r²SCAN+U gives Na2CrF4 (space group P2_1/c) a F a-axis RMS displacement at 298 K of 0.122 Å, an rms displacement u_rms of F along [010] at T = 298 K of 0.123 Å and a F c-axis RMS displacement at 298 K of 0.119 Å.
r²SCAN+rVV10 gives AlCrS3 (space group Cmc2_1) an Al a-axis RMS displacement at 298 K of 0.085 Å, an rms displacement u_rms of Al along [010] at T = 298 K of 0.107 Å, an Al c-axis RMS displacement at 298 K of 0.082 Å, a Cr a-axis RMS displacement at 298 K of 0.075 Å, an rms displacement u_rms of Cr along [010] at T = 298 K of 0.085 Å and a Cr c-axis RMS displacement at 298 K of 0.077 Å.